## Na<sub>4</sub>Br<sub>3</sub>Cl (Pm-3m), +2% biaxial strain in the (001) plane
PBEsol results
theoretical bandgap energy: 4.17 eV

## LiNbO<sub>2</sub> (P6<sub>3</sub>/mmc), -0.5% biaxial strain in the (0001) plane
MACE-MPA-0 (machine-learned potential) results
lowest optical phonon frequency at Γ (imaginary shown as negative): 63.80 cm-1